Crystal & Method & Remark & Result & experimental value \\
\hline
CuSe$_2$ (001) [Pnnm] deposited on CaZn$_2$P$_2$ (10$\bar{1}$1) [P$\bar{3}$m1] & r2SCAN+rVV10 with HSE06 band edges & this method failed a lab check: a barrier's change between two metals on one substrate & electron injection barrier 1.49 eV; hole injection barrier 0.01 eV & - \\
I4/mcm Ta2Si(112) on R-3m Al4C3(0001) & r2SCAN+rVV10 with HSE06 band edges & this method failed a lab check: a barrier's change between two metals on one substrate & electron injection barrier 0.72 eV; hole injection barrier 1.42 eV & - \\
TaSi$_2$ deposited on ZnSe (110) & r2SCAN with HSE06 band edges & this method failed a lab check: a barrier's change between two contacts on one III–V crystal; this method failed a lab check: a barrier's change between two nitrides or other such compounds on Si or Ge & electron injection barrier 0.94 eV; hole injection barrier 1.35 eV & - \\
TaN (100) [Fm$\bar{3}$m] deposited on Ba$_3$P$_4$ (100) [Fdd2] & r2SCAN+rVV10 with HSE06 band edges & this method failed a lab check: a barrier's change between two metals on one substrate & electron injection barrier 0.66 eV; hole injection barrier 0.41 eV & - \\
Mg deposited on SiGe (100) & r2SCAN with HSE06 band edges & - & electron injection barrier 0.34 eV; hole injection barrier 0.70 eV & - \\
TiRu (110) [Pm$\bar{3}$m] deposited on AlP (110) [F$\bar{4}$3m] & r2SCAN+rVV10 with HSE06 band edges & this method failed a lab check: a barrier's change between two metals on one substrate & electron injection barrier 0.56 eV; hole injection barrier 1.70 eV & - \\
Nb3Sb on 6H-SiC(000-1) & r2SCAN with HSE06 band edges & this method failed its lab check & electron injection barrier 1.14 eV; hole injection barrier 1.77 eV & - \\
PtIn2 on diamond(111) & r2SCAN with HSE06 band edges & this method failed its lab check & electron injection barrier 4.42 eV; hole injection barrier 0.88 eV & - \\
WN (0001) [P$\bar{6}$m2] deposited on HfO$_2$ (011) [Pbca] & r2SCAN+rVV10 with HSE06 band edges & this method failed a lab check: a barrier's change between two metals on one substrate & electron injection barrier 1.30 eV; hole injection barrier 4.71 eV & - \\
Nb$_2$Se (001) [C2/m] deposited on Zr$_3$N$_4$ (101) [Pnma] & r2SCAN+rVV10 with HSE06 band edges & this method failed a lab check: a barrier's change between two metals on one substrate & electron injection barrier 0.27 eV; hole injection barrier 1.68 eV & - \\
NdS (100) [Fm$\bar{3}$m] deposited on NiO (100) [Fm$\bar{3}$m] & r2SCAN+rVV10 with HSE06 band edges & this method failed a lab check: a barrier's change between two metals on one substrate; 4f levels left out & electron injection barrier 2.41 eV; hole injection barrier 2.22 eV & - \\
La (001)–Sn-terminated SrSnO$_3$ (010) (orthorhombic perovskite type) interface & r2SCAN+rVV10 with HSE06 band edges & the interface didn't stay intact & electron injection barrier -0.38 eV & - \\
YRh$_5$ deposited on Si (100) & r2SCAN with HSE06 band edges & this method failed its lab check & electron injection barrier 0.59 eV; hole injection barrier 0.53 eV & - \\
Cr deposited on GaAs (100) & r2SCAN with HSE06 band edges & this method failed a lab check: a barrier's change between two contacts on one III–V crystal; this method failed a lab check: a barrier's change between two nitrides or other such compounds on Si or Ge & electron injection barrier 0.64 eV; hole injection barrier 0.58 eV & Cr on GaAs: Schottky barrier for electrons = 0.81 eV (n-type, C-V), Schottky barrier for holes = 0.56 eV (thick diode, I-V) \\
LuMg (110) [Pm$\bar{3}$m] deposited on Rb$_2$O (111) [Fm$\bar{3}$m] & r2SCAN+rVV10 with HSE06 band edges & this method failed a lab check: a barrier's change between two metals on one substrate & electron injection barrier 2.03 eV; hole injection barrier 0.72 eV & - \\
V$_3$Si deposited on AlSb (001) & r2SCAN with HSE06 band edges & this method failed a lab check: a barrier's change between two contacts on one III–V crystal; this method failed a lab check: a barrier's change between two nitrides or other such compounds on Si or Ge & electron injection barrier 0.98 eV; hole injection barrier 0.59 eV & - \\